Simulation summary

compound, case, theory, remark, log10 of the zero-point-corrected forward rate per second (at 125 °C), log10 of the zero-point-corrected forward rate per second (at 400 °C)
a Si dangling bond (backed by two O and one Si) near the interface of SiO2 on Si(001) (model 2), "0.9 Å into the amorphous SiO2 from interface 1, total charge -1, reaction: Si-H + H in a bond of the channel → bare Si + H2", HSE06 + transition-state theory with a kT/h prefactor, "one path at one site in one model; the bonds that change differ from those named; an end point may not be fully relaxed; more than one step, with one saddle converged; this method missed its lab check", -1.0, 4.9